First-principles data

When tetragonal Co2 Ge2 Mo1 Ti1 [P-4m2, tetragonal] is calculated with r2SCAN+rVV10, the IR intensity of the strongest mode is 2213 km/mol per formula unit, the volume-normalized sum of all IR mode intensities is 66.24 km/mol per Å³, the relative contribution of the strongest band to the total infrared intensity is 39 % and the maximum phonon frequency ω_max at the Gamma point (no NAC) is 318 cm⁻¹.

We ran r2SCAN+U on cubic Ca1 Cu3 O4 [Pm-3n, cubic] and found that its IR intensity of the strongest mode is 1868 km/mol per formula unit, its volume-normalized sum of all IR mode intensities is 44.63 km/mol per Å³, its relative contribution of the strongest band to the total infrared intensity is 49 % and its maximum phonon frequency ω_max at the Gamma point (no NAC) is 567 cm⁻¹.